Calculated properties

formula; space group; case; theory; remark; Fermi contact term for ⁶⁹Ga [MHz]; Ga-69 dipolar hyperfine constant A_dip (A∥ = A_iso + 2A_dip) [MHz]
β-Ga2O3; C2/m; vacancy of Ga, charge -2, spin 1/2, on the Ga site with 4 O at a mean 1.84 Å, about Cs symmetry, nucleus: Ga with 6 O at 1.92 to 2.05 Å, part of the defect, 3.64 Å from the atom with the most spin; r2SCAN on HSE06 geometries; "the state is in doubt; the isotropic part lacks core polarization; in a test radical the isotropic part was over 25% off the all-electron value"; -3.14; 0.42
GaN; -; v_N-P_N pair, charge 0, spin 1/2, about Cs symmetry, nucleus: Ga with 2 N at 1.96 Å, 1 P at 2.26 Å and 1 Ga at 2.65 Å, 3.15 Å from the atom with the most spin; DD-PBE0 on HSE06 geometries; the isotropic part lacks core polarization; 983; 32.8